First-principles data

When the calcium magnesium copper selenide Ca₂Mg₂CuSe₅ (Imm2) is calculated with PET-MAD-S 1.6 (machine-learned potential) (remark: doubtful: the cell and its end members may not have kept one structure), the ΔH_mix relative to Mg₄CuSe₅ (Immm) and Ca₄CuSe₅ (Immm) is 21.64 meV per atom.